First-principles data

Cd4HgZnTe6 [Cm], neutral Zn-on-Te antisite (site 5 of 6), 36-atom cell; PBEsol; computed max. energy gap near EF: 0.363 eV; computed energy gap between occupied and unoccupied states: 0.363 eV
CdMgSe₃Zn [Imm2, no. 44], neutral Cd monovacancy, 30-atom cell; r²SCAN; computed max. energy gap near EF: 1.786 eV; computed energy gap between occupied and unoccupied states: 0.000 eV
CdSe₁₈Zn₁₇ [Cm, no. 8]; HSE06; computed max. energy gap near EF: 2.261 eV; computed energy gap between occupied and unoccupied states: 2.261 eV
CdO₃V [Pnma, no. 62], neutral O monovacancy (1-fold site), 40-atom cell; HSE06; computed max. energy gap near EF: 1.823 eV; computed energy gap between occupied and unoccupied states: 1.823 eV; total spin magnetic moment of the cell: 8 μ_B; maximum spin magnetic moment on a single atom: 0.940 μ_B